r2SCAN on HSE06 geometries gives the complex formed by a N substitutional on O and a missing Y atom in C-type yttrium(III) oxide (charge 0, spin 1, on the Y site with 6 O at a mean 2.28 Å, about C1 symmetry, nucleus: Y with 5 O at 2.16 to 2.29 Å and 1 N at 2.70 Å, 2.7 Å from the atom with the most spin) (remark: the isotropic part lacks core polarization) an isotropic ⁸⁹Y hyperfine coupling a of -5.85 MHz and an axial ⁸⁹Y hyperfine coupling b (A∥ = a + 2b) of -1.25 MHz.